Σ11 (441)/(-2-25)[1-10] asymmetric tilt grain boundary in bcc Ta by r2SCAN (remark: may depend on the cell's size) -> shortest Ta-Ta distance 2.63 Å